When a bilayer of PtSSe (S-Pt-Se from the bottom) on PtSSe (Se-Pt-S from the bottom) in AcB CaB stacking (sites lettered from the bottom, anions in capitals) is calculated with r2SCAN+rVV10 (remark: not checked against measurements), the highest valence-band energy minus the top-side vacuum energy, at 0.23 of the way from the Γ point to the K point is -5.320 eV, the projected weight of the highest-energy valence band state on layer 1 from the bottom is 46 %, the projected weight of the highest-energy valence band state on layer 2 from the bottom is 54 %, the conduction band edge position Ec relative to the upper vacuum level, at 0.50 of the way from the zone center to M is -4.392 eV, the layer-resolved CBM weight (layer 1, numbered bottom to top) is 57 % and the layer-resolved CBM weight (layer 2, numbered bottom to top) is 43 %.

We ran DFT (LDA) on a bilayer of GaSe-type GaInSe2 (Se-Ga-In-Se from the bottom) in AbbA CaaC stacking (sites lettered from the bottom, anions in capitals) (remark: not checked against measurements) and found that its valence band edge referenced to the upper vacuum level is -5.926 eV and its CBM vs. vacuum (top surface) is -4.880 eV.

We ran rev-vdW-DF2 on a bilayer of PtSSe (S-Pt-Se from the bottom) on ZrS2 in AbC AbC stacking (sites lettered from the bottom, anions in capitals, strained to a common lattice) (remark: not checked against measurements) and found that its valence band edge referenced to the upper vacuum level is -5.536 eV and its CBM vs. vacuum (top surface) is -4.930 eV.

We ran HSE06 on r2SCAN+rVV10 geometries on an antiparallel CdCl₂/HfSe₂ heterobilayer with AbC BaC stacking (CdCl₂ on top) (bottom-up stacking notation, uppercase anions, strained into a commensurate 1×1 cell) (remark: not checked against measurements) and found that its VBM at Γ relative to the vacuum level above is -6.117 eV, its projected weight of the highest-energy valence band state on layer 1 from the bottom is 100 %, its projected weight of the highest-energy valence band state on layer 2 from the bottom is 0.00 %, its energy of the conduction band bottom at M with the top-side vacuum level set to zero is -4.758 eV, its layer-resolved CBM weight (layer 1, numbered bottom to top) is 100 % and its layer-resolved CBM weight (layer 2, numbered bottom to top) is 0.00 %.

We ran DFT (LDA) on a 5-layer stack of InSe in AbbA BccB AbbA BccB CaaC stacking (site letters run upward through the stack, cations lowercase and anions uppercase) (remark: not checked against measurements) and found that its valence band edge referenced to the upper vacuum level is -5.505 eV and its CBM vs. vacuum (top surface) is -4.912 eV.

We ran r2SCAN+rVV10 on a bilayer of HfSSe (Se-Hf-S from the bottom) on HfS₂ in AbC BaC stacking (bottom-up stacking notation, uppercase anions, strained into a commensurate 1×1 cell) (remark: not checked against measurements) and found that its VBM at Γ relative to the vacuum level above is -6.051 eV, its projected weight of the highest-energy valence band state on layer 1 from the bottom is 0.00 %, its projected weight of the highest-energy valence band state on layer 2 from the bottom is 100 %, its energy of the conduction band bottom at M with the top-side vacuum level set to zero is -5.097 eV, its layer-resolved CBM weight (layer 1, numbered bottom to top) is 96 % and its layer-resolved CBM weight (layer 2, numbered bottom to top) is 4 %.

When a SnS₂ monolayer on a polar single-layer CuBiP₂S₆ substrate (√3×√3/1×1 supercell, twist angle 30°, polar layer strained to match, its polarization pointing away from SnS₂, which is on its Cu-free side) is calculated with optB86b-vdW (remark: not checked against measurements), the valence band edge referenced to the upper vacuum level is -6.446 eV and the CBM vs. vacuum (top surface) is -5.371 eV.

When a bilayer of GaSe-type GaInS2 (S-In-Ga-S from the bottom) on GaSe-type GaInS2 (S-Ga-In-S from the bottom) in AbbA CbbC stacking (site letters run upward through the stack, cations lowercase and anions uppercase) is calculated with optB86b-vdW (remark: not checked against measurements), the valence band edge referenced to the upper vacuum level is -6.045 eV and the CBM vs. vacuum (top surface) is -4.562 eV.